First-principles data

When Th5Sb4As (R-3m) is calculated with r2SCAN+rVV10, the average Bader volume of Th is 25.3 Å³, the average Bader volume of Sb is 38.0 Å³ and the average Bader volume of As is 30.9 Å³.
We ran r2SCAN+U on langasite-type Fe3NbO14Si2Sr3 and found that its hole effective mass mh* in the (001) plane is 7.0 mₑ and its hole effective mass along c is 3.7 mₑ.
When rhombohedral MgSrZn17 (R3m, no. 160) is calculated with r2SCAN, the worst-axis ρ0λ is 16.0 ×10⁻¹⁶ Ω m².
We ran r2SCAN shifted to the HSE06 gap on trigonal INaO6V (P312, no. 149) and found that its threshold energy for direct absorption of 1 per micrometer is 2.89 eV, its computed absorption threshold measured from the band-gap energy is 0.08 eV, its threshold energy for direct absorption of 10 per micrometer is 3.08 eV, its α at 589 nm (direct transitions only) is 0.00 per μm and its ideal solar cell efficiency for a 0.5 μm thick absorber with direct absorption only is 5.7 %.